DFT results

PBEsol gives BaSi in Cmcm, no. 63 a density of states N(E) averaged over approximately EF ± 0.2 eV of 0.345 states/eV per atom. revTPSS predicts that TiMoSi2 in P21/m (-3.6% uniaxial strain along [001]) has a density of states N(E) averaged over approximately EF ± 0.2 eV of 0.411 states/eV per atom. PW91 predicts that Ni4Co2Fe in R-3m, no. 166 has a density of states N(E) averaged over approximately EF ± 0.2 eV of 1.077 states/eV per atom, a degree of spin polarisation around EF of -66.80 % and a maximum spin magnetic moment on a single atom of 2.424 μ_B. PBEsol gives Ni3PdGeSi3 in Pm, no. 6 (pressure: 12 GPa) a density of states N(E) averaged over approximately EF ± 0.2 eV of 0.307 states/eV per atom. LAK gives Ta4Si3Ge in Pmmm (at 10 GPa) a density of states N(E) averaged over approximately EF ± 0.2 eV of 0.367 states/eV per atom. r2SCAN gives PtIr in Cmmm, no. 65 a density of states N(E) averaged over approximately EF ± 0.2 eV of 1.129 states/eV per atom and a mean carrier speed at the Fermi energy of 5.818 10⁵ m/s. PBE predicts that ZrCu in Cm, no. 8 ((010)-plane biaxial strain: +1.5%) has a density of states N(E) averaged over approximately EF ± 0.2 eV of 1.048 states/eV per atom, a strain energy of 3.829 meV atom⁻¹ and an average in-plane normal stress (+ tensile, − compressive) of 2.210 GPa. r2SCAN predicts that Ag2CuBi in Pmm2 has a density of states N(E) averaged over approximately EF ± 0.2 eV of 0.347 states/eV per atom. PBEsol predicts that NiGeC in F-43m, no. 216 has a density of states N(E) averaged over approximately EF ± 0.2 eV of 0.380 states/eV per atom and a mean carrier speed at the Fermi energy of 5.539 10⁵ m/s. PBE gives CoCuIn2 in P4/mmm (remark: not the ground state) a density of states N(E) averaged over approximately EF ± 0.2 eV of 0.387 states/eV per atom, a mean carrier speed at the Fermi energy of 6.073 10⁵ m/s, a degree of spin polarisation around EF of -15.70 % and a maximum spin magnetic moment on a single atom of 0.731 μ_B. PBEsol gives Te in Pm-3m, no. 221 ((110)-plane biaxial strain: +0.75%) a density of states N(E) averaged over approximately EF ± 0.2 eV of 0.577 states/eV per atom, a strain energy of 0.812 meV atom⁻¹ and an average in-plane normal stress (+ tensile, − compressive) of 0.530 GPa. PBE gives an isolated sheet of PbVTiS6 a density of states N(E) averaged over approximately EF ± 0.2 eV of 0.261 states/eV per atom.